Compound; Space group; Theory; Highest polar longitudinal frequency [cm-1]
Li3UO4; I4/mmm; r²SCAN+U and HSE06; 788
Li2VF6; P42/mnm; r²SCAN+U and HSE06; 724
BaMg2(PO4)2; R-3; r²SCAN; 1172
Ho2Se3; Fddd; r²SCAN and r²SCAN+rVV10; 223
PtSnF6; C2/m; r²SCAN and r²SCAN+rVV10; 699
PbTi2O5; Pmmn; r²SCAN; 950
Y2O3; R-3c; r²SCAN; 624
Sn2P2S6; Pc; r²SCAN; 612
RbLaMo2O8; P4/nnc; r²SCAN; 927
spinel MgFe2O4; -; r²SCAN+U and HSE06; 676
SrLa2Se4; I-42d; r²SCAN and r²SCAN+rVV10; 210
CdZnSeS; P3m1; r²SCAN; 305
AgFeSi2O6; C2/c; r²SCAN+U and HSE06; 1121
β-BiB3O6; -; r²SCAN; 1453
NdAsO4; I41/a; r²SCAN; 890
Cu3GeO2(PO4)2; P21/m; r²SCAN and HSE06; 1170